CdHg2ZnTe4 (No. 115), (110)-plane biaxial strain: +2%, cell clamped out of plane; Stillinger-Weber (force field); lowest zone-center optical phonon frequency (negative if imaginary): 37.81 1/cm